{"compound": "Fddd TiSi2(010) on Pmn21 Te2SO7(010)", "method": "r2SCAN+rVV10 with HSE06 band edges", "remark": "this method failed a lab check: a barrier's change between two metals on one substrate", "n-type Schottky barrier [eV]": 0.42, "p-type Schottky barrier [eV]": 4.40}
{"compound": "Os(0001) on a Sc₂O₃(110) (bixbyite structure) substrate", "method": "r2SCAN+rVV10 with HSE06 band edges", "n-type Schottky barrier [eV]": 2.29}
{"compound": "Zr₅Si₃–InGaAs₂(001) interface", "method": "r2SCAN with HSE06 band edges", "remark": "this method failed a lab check: a barrier's change between two contacts on one III–V crystal; this method failed a lab check: a barrier's change between two nitrides or other such compounds on Si or Ge", "n-type Schottky barrier [eV]": -0.16, "p-type Schottky barrier [eV]": 0.67}
{"compound": "Na(110) on a HfO₂(001) (tetragonal zirconia structure) substrate", "method": "r2SCAN+rVV10 with HSE06 band edges", "n-type Schottky barrier [eV]": 1.01}